Simulation summary

α-Co2P2O7 in P21/c by r2SCAN+U → bulk modulus 131 GPa
Ca2CrO3(PO4) in Cm by r2SCAN+U → ΘCW -0.53 K
Cu2Au4AlSb in R-3m by DFT (r2SCAN) → ρ × λ (worst axis) 11.5 ×10⁻¹⁶ Ω m²
Pt12AgZn3 in P4/mmm by DFT (r2SCAN) → g(EF) 0.80 per eV per atom